DFT results

r2SCAN gives an O atom (bonded to 2 In and 2 Ga; 3.58 Å from the defect) at interstitial H (charge +1; as a hydroxyl; nearest metals Zn at 2.3 Å, In at 2.6 Å, Ga at 2.6 Å, Zn at 2.7 Å and In at 3.0 Å) in melt-quenched amorphous InGaZnO$_{4}$ (quench rate 270 K/ps) (remark: not checked against measurements; a learned potential made the glass; without the cell's charged background, about 0.2 eV higher per unit of positive charge; with the core hole its sign may differ) an initial-state O 1s binding-energy shift (relative to its element's mean in the defect-free film) of -0.01 eV and an initial-state O 1s binding-energy shift (relative to the same atom without the defect) of 0.06 eV.